Cs3Ti2S2Br7 in Cmcm, orthorhombic was studied in r²SCAN with independent particles and HSE06's gap, where absorption reaches 1 per μm, where its absorption onset (α = 1 μm⁻¹) equals 2.47 eV.
Within r²SCAN with independent particles and HSE06's gap, where absorption reaches 1 per μm, LiMg11HgAu5Al6O24 in P2/m, monoclinic (remark: by direct transitions alone, 0.57 eV above the indirect gap) is found to have an absorption onset (α = 1 μm⁻¹) of 2.47 eV.
Within r²SCAN with independent particles and HSE06's gap, where absorption reaches 1 per μm, zinc blende BSb (remark: by direct transitions alone, 2.57 eV above the indirect gap) is found to have an absorption onset (α = 1 μm⁻¹) of 3.75 eV.
chalcopyrite ZnGeSb2 in I-42d (gap: own, wavelength: 589, thickness: 500) was studied in r²SCAN with independent particles and r²SCANh's gap, where absorption reaches 1 per μm, where its absorption onset (α = 1 μm⁻¹) equals 0.72 eV.
Hg2SnS2Br2 in P21/c, monoclinic was studied in r²SCAN+rVV10 with independent particles and HSE06's gap, where absorption reaches 1 per μm (remark: by direct transitions alone, 0.26 eV above the indirect gap), where its absorption onset (α = 1 μm⁻¹) equals 2.95 eV.
Within r²SCAN with independent particles and HSE06's gap, where absorption reaches 1 per μm, Mg2AsI6Br in P-1 is found to have an absorption onset (α = 1 μm⁻¹) of 3.37 eV.
DyCuO3 (dysprosium copper oxide) in Pnma, orthorhombic was studied in r²SCAN+U with independent particles and r²SCAN+U's gap, where absorption reaches 1 per μm (remark: by direct transitions alone, 0.14 eV above the indirect gap), where its absorption onset (α = 1 μm⁻¹) equals 1.21 eV.
Within r²SCAN with independent particles and HSE06's gap, where absorption reaches 1 per μm, PtGaIrSiS2 in P21, monoclinic (gap: own, wavelength: 248, thickness: 500) (remark: by direct transitions alone, 0.08 eV above the indirect gap) is found to have an absorption onset (α = 1 μm⁻¹) of 1.71 eV.